Relaxed structures from a DFT study of C on N's site at the coherent twin boundary through the cations on (111) in HfN (Fm-3m)

They can include metastable forms and reference structures, such as a clean host or a free molecule. Learned potentials proposed many of the starting structures, and made any amorphous part.

A guest at one site (CHf126N125), relaxed in r2SCAN:
252
Lattice="9.6 0 0 -4.8 8.3139 0 0 0 36.7369" pbc="T T T"
Hf 1.582 0.913 1.231
Hf 8.018 0.913 1.231
Hf 0 3.689 1.248
Hf -1.605 6.469 1.248
Hf 1.605 6.469 1.248
Hf 4.8 6.487 1.231
Hf 4.8 0.935 1.261
Hf 3.21 3.689 1.261
Hf 6.39 3.689 1.261
N 3.197 1.846 2.55
N 6.403 1.846 2.55
N -1.594 4.622 2.537
N 1.594 4.622 2.537
N 4.8 4.623 2.55
N 0 7.383 2.537
N 0 1.855 2.563
N -3.194 7.387 2.563
N 3.194 7.387 2.563
Hf 0 0 3.846
Hf 3.215 0.006 3.852
Hf 6.385 0.006 3.852
Hf 1.613 2.781 3.852
Hf 4.8 2.771 3.866
Hf 7.987 2.781 3.852
Hf 0 5.543 3.861
Hf 3.198 5.526 3.852
Hf 6.402 5.526 3.852
N 1.593 0.92 5.18
N 4.8 0.922 5.192
N 8.007 0.92 5.18
N 0 3.682 5.178
N 3.198 3.696 5.192
N 6.402 3.696 5.192
N -1.612 6.473 5.178
N 1.612 6.473 5.178
N 4.8 6.475 5.18
Hf 3.202 1.849 6.471
Hf 6.398 1.849 6.471
Hf 0 1.852 6.484
Hf -1.596 4.621 6.473
Hf 1.596 4.621 6.473
Hf 4.8 4.617 6.471
Hf -3.196 7.388 6.484
Hf 0 7.386 6.473
Hf 3.196 7.388 6.484
N 0 0 7.73
N 3.202 0.001 7.735
N 6.398 0.001 7.735
N 1.602 2.773 7.735
N 4.8 2.771 7.736
N 7.998 2.773 7.735
N 0 5.543 7.739
N 3.2 5.54 7.735
N 6.4 5.54 7.735
Hf 1.6 0.924 9.125
Hf 4.8 0.924 9.125
Hf 8 0.924 9.125
Hf 0 3.695 9.125
Hf 3.2 3.695 9.125
Hf 6.4 3.695 9.125
Hf -1.6 6.467 9.125
Hf 1.6 6.467 9.125
Hf 4.8 6.466 9.125
N 0 0 10.513
N -1.599 2.772 10.514
N 1.599 2.772 10.514
N 4.8 2.771 10.514
N -3.199 5.543 10.514
N 0 5.543 10.515
N 3.199 5.543 10.514
N -1.6 8.313 10.514
N 1.6 8.313 10.514
Hf 0 1.848 11.775
Hf 3.2 1.847 11.773
Hf 6.4 1.847 11.773
Hf -1.6 4.619 11.775
Hf 1.6 4.619 11.775
Hf 4.8 4.619 11.773
Hf -3.2 7.39 11.775
Hf 0 7.39 11.775
Hf 3.2 7.39 11.775
N 1.601 0.924 13.065
N 4.8 0.924 13.065
N 7.999 0.924 13.065
N 0 3.695 13.066
N 3.2 3.695 13.065
N 6.4 3.695 13.065
N -1.6 6.466 13.066
N 1.6 6.466 13.066
N 4.8 6.465 13.065
Hf 0 0 14.395
Hf 3.2 0 14.396
Hf 6.4 0 14.396
Hf -1.6 2.771 14.396
Hf 1.6 2.771 14.396
Hf 4.8 2.771 14.396
Hf -3.2 5.543 14.396
Hf 0 5.543 14.397
Hf 3.2 5.543 14.396
N 0 1.847 15.701
N 3.2 1.847 15.701
N 6.4 1.847 15.701
N -1.6 4.619 15.701
N 1.6 4.619 15.701
N 4.8 4.619 15.701
N -3.2 7.39 15.701
N 0 7.39 15.701
N 3.2 7.39 15.701
Hf 1.6 0.924 16.997
Hf 4.8 0.924 16.995
Hf 8 0.924 16.997
Hf 0 3.696 16.996
Hf 3.2 3.695 16.995
Hf 6.4 3.695 16.995
Hf -1.6 6.466 16.996
Hf 1.6 6.466 16.996
Hf 4.8 6.467 16.997
N 0 0 18.305
N 3.201 0 18.305
N 6.4 0 18.305
N -1.6 2.772 18.305
N 1.6 2.772 18.305
N 4.8 2.771 18.305
N -3.2 5.542 18.305
N 0 5.543 18.306
N 3.2 5.542 18.305
Hf 0 1.847 19.614
Hf 3.2 1.848 19.615
Hf 6.4 1.848 19.615
Hf -1.6 4.619 19.615
Hf 1.6 4.619 19.615
Hf 4.8 4.618 19.615
Hf -3.2 7.39 19.614
Hf 0 7.39 19.615
Hf 3.2 7.39 19.614
N 1.6 0.924 20.91
N 4.8 0.924 20.91
N 8 0.924 20.91
N 0 3.695 20.91
N 3.2 3.695 20.91
N 6.4 3.695 20.91
N -1.6 6.467 20.91
N 1.6 6.467 20.91
N 4.8 6.467 20.91
Hf 0 0 22.216
Hf 3.2 0 22.215
Hf 6.4 0 22.215
Hf -1.6 2.771 22.215
Hf 1.6 2.771 22.215
Hf 4.8 2.771 22.214
Hf -3.2 5.543 22.215
Hf 0 5.543 22.215
Hf 3.2 5.543 22.215
N 0 1.848 23.545
N 3.2 1.848 23.545
N 6.4 1.848 23.545
N -1.6 4.619 23.545
N 1.6 4.619 23.545
N 4.8 4.619 23.545
N -3.199 7.39 23.545
N 0 7.39 23.545
N 3.199 7.39 23.545
Hf 1.6 0.924 24.836
Hf 4.8 0.924 24.836
Hf 8 0.924 24.836
Hf 0 3.695 24.838
Hf 3.2 3.695 24.836
Hf 6.4 3.695 24.836
Hf -1.6 6.466 24.838
Hf 1.6 6.466 24.838
Hf 4.8 6.466 24.836
N 0 0 26.098
N 3.2 0.001 26.096
N 6.4 0.001 26.096
N 1.601 2.771 26.096
N 4.8 2.771 26.096
N 7.999 2.771 26.096
N 0 5.543 26.096
N 3.201 5.542 26.096
N 6.399 5.542 26.096
Hf 0 1.848 27.486
Hf 3.2 1.847 27.486
Hf 6.4 1.847 27.486
Hf -1.6 4.619 27.486
Hf 1.6 4.619 27.486
Hf 4.8 4.619 27.486
Hf -3.2 7.39 27.486
Hf 0 7.39 27.486
Hf 3.2 7.39 27.486
N 0 0 28.881
N -1.6 2.774 28.876
N 1.6 2.774 28.876
N 4.8 2.771 28.871
N -3.198 5.541 28.876
N 0 5.543 28.875
N 3.198 5.541 28.876
N -1.598 8.313 28.876
N 1.598 8.313 28.876
Hf 1.604 0.926 30.127
Hf 4.8 0.928 30.138
Hf 7.996 0.926 30.127
Hf 0 3.697 30.14
Hf 3.204 3.693 30.138
Hf 6.396 3.693 30.138
Hf -1.598 6.465 30.14
Hf 1.598 6.465 30.14
Hf 4.8 6.462 30.127
N 0 1.839 31.431
N 3.188 1.841 31.433
N 6.412 1.841 31.433
N -1.602 4.618 31.419
N 1.602 4.618 31.419
N 4.8 4.632 31.433
N -3.207 7.394 31.431
N 0 7.392 31.419
N 3.207 7.394 31.431
Hf 4.8 2.771 32.75
Hf 0 5.543 32.745
Hf 0 0 32.765
Hf -1.602 2.788 32.759
Hf 1.602 2.788 32.759
Hf -3.187 5.533 32.759
Hf 3.187 5.533 32.759
Hf -1.585 8.308 32.759
Hf 1.585 8.308 32.759
N 1.606 0.927 34.047
N 7.994 0.927 34.047
N 4.8 6.459 34.047
N 4.8 0.931 34.073
N 0 3.691 34.061
N 3.206 3.692 34.073
N 6.394 3.692 34.073
N -1.603 6.468 34.061
N 1.603 6.468 34.061
Hf -1.59 4.625 35.35
Hf 1.59 4.625 35.35
Hf 0 7.379 35.35
Hf 0 1.827 35.38
Hf 3.195 1.844 35.363
Hf 6.405 1.844 35.363
Hf 4.8 4.625 35.363
Hf -3.218 7.4 35.38
Hf 3.218 7.4 35.38
C 0 0 36.674
N 3.222 0 36.674
N 6.378 0 36.674
N -1.611 2.79 36.674
N 1.611 2.79 36.674
N 4.8 2.771 36.666
N -3.189 5.524 36.674
N 0 5.543 36.682
N 3.189 5.524 36.674
